Formula; Symmetry; Case; Method; Remark; Result
Au2 Mg3 Y2; Cmmm; -; r2SCAN+rVV10; -; volume per atom 23.8 Å3/atom
strontium dialuminate; C2/c; Te on the Al site (site 1 of 2), 1 in 8; DFT-PBEsol; -; total spin magnetic moment of the cell 1 μ_B
Ag1 Cu4; I4/mmm; (110) surface plane, 3.8 Å film; GAM; doubtful; electronic DOS in a window of about ±0.2 eV centered on the Fermi energy 0.399 states/eV per atom
La2Cu3Al; P63/mmc; (10-10) surface, 9.6 Å film; DFT-HSE06; -; WF 2.22 eV
Ac1 Fe1 H6 Na1; P3m1; neutral H monovacancy (site 1 of 2), 27-atom cell, from the pure elements; DFT-PBEsol; -; ΔEf 1.39 eV
vacancy-ordered double perovskite cesium hexabromohafnate; Fm-3m; (111) surface plane, 18.7 Å film; DFT-PBEsol; -; conduction band minimum below the vacuum level 2.98 eV
Ni1 Pd4; -; (001)-cut slab, about 9 Å thick ({100} on the underlying cubic axes), with Pt for the outermost Pd; DFT-PBEsol; -; net magnetic moment μ 0.37 Bohr magnetons per atom
Sc2Ni2Zn; Immm; -; r2SCAN+rVV10; -; calculated energy gap 0.00 eV
Ba2 Bi2 Se5; P-3m1; Te on the Se site (next to 3 Bi), 1 in 20; r2SCAN+D3(BJ); -; "lattice parameter along the a axis 4.390 Å; length of lattice vector c 17.37 Å; ⟨dNN⟩ (dopant site, 3-fold coordination) 3.072 Å; change in average atomic volume 1.071 %"
Al3 As5 Ga3 P1; Pmm2; neutral P-on-Al antisite defect (site 1 of 2), 24-atom cell; DFT-PBEsol; -; "mean outward relaxation of the nearest neighbours around the defect 0.038 Å; greatest distance moved by any host atom 0.058 Å"
Na3LiRu4O8; C2/m; -; DFT-r2SCAN; -; "electronic DOS in a window of about ±0.4 eV centered on the Fermi energy 0.487 states/eV per atom; ΔE_mix vs. Pnnm LiRuO2 and Pnnm NaRuO2 1.846 meV atom⁻¹"
B1 Li1 Mg1 N2; I-4m2; (100) surface plane, 15.1 Å film; DFT-HSE06; -; conduction band minimum below the vacuum level 1.85 eV
U2RuC2; I4/mmm; (001) surface, 18.5 Å film; PBEsol+SOC; -; net magnetic moment μ 0.20 Bohr magnetons per atom
Cd1 Cs2 Sn1 Te4; I-42m; -; DFT-PBEsol; -; me* 0.35 m₀
Al5 Co4 Pt1; P4/mmm; neutral Co-on-Al antisite defect (site 3 of 3), 40-atom cell; DFT-r2SCAN; -; "electronic DOS in a window of about ±0.4 eV centered on the Fermi energy 0.362 states/eV per atom; spin polarization ratio near the Fermi energy 9.19 %; total spin magnetic moment of the cell 10.78 μ_B; largest single-site spin moment (m_max) 2.223 μ_B"
bismuth indate; R3c; Tl on the In site, 1 in 8; DSH; -; "calculated largest gap near EF 4.436 eV; calculated energy gap between occupied and unoccupied states 4.436 eV"